Computed values

Formula  Space group  Case  Method  Remark  Formation energy E_f [eV]
SnPt2O6  -  neutral Pt vacancy in a sheet, 27-atom cell, from the pure elements  LDA  doubtful: it includes the strain energy of another functional's geometry  4.75
Ti3In  #223  neutral Ti-on-In antisite defect, In-rich environment, 32 atoms per supercell  PET-MAD-S 1.6 (machine-learned potential)  -  1.21